DFT results

ZrSnSSe3 [Cm]
functional: PBE+D3(BJ)
average spacing between adjacent layers: 6.009 Å

trigonal TiSnS2Te2 [P3m1], neutral Te vacancy (VTe) (next to 3 Sn), 24-atom cell
functional: DFT (PBEsol)
remark: doubtful
D(E) averaged from about 0.4 eV below to about 0.4 eV above E_F: 0.465 states/eV per atom

orthorhombic VWN2 [Pmm2], substitutional Nb on the vanadium site (Nb_V), 1 in 8
functional: DFT (PBEsol)
lattice constant a: 2.755 Å
length of lattice vector b: 2.811 Å
unit-cell parameter c: 4.849 Å
⟨d⟩ from the doped site to its 6 NNs: 2.154 Å
ΔV/V (per-atom volumes): 1.587 %

orthorhombic PtPdSi2 [Pmn21]
functional: SevenNet-0 (machine-learned potential)
remark: without LO-TO splitting
highest optical phonon frequency at Γ: 326 cm⁻¹

α-VSO5 [P4/n], neutral O vacancy (1-fold site), 28-atom cell
functional: HSE06 hybrid DFT
remark: doubtful
calculated maximum bandgap in the neighbourhood of the Fermi energy: 2.117 eV

Al4PAs2Sb [R3m], (11-20) surface, 10.2 Å film
functional: HSEsol
calculated bandgap energy: 0.98 eV

RhCuAl4 [I422]
functional: MS2
D(E) averaged from about 0.4 eV below to about 0.4 eV above E_F: 0.419 states/eV per atom

rutile TiO2 [P42/mnm]
functional: HSE06 hybrid DFT
calculated bandgap energy: 3.32 eV
experiment: band gap = 3.0 eV (rutile)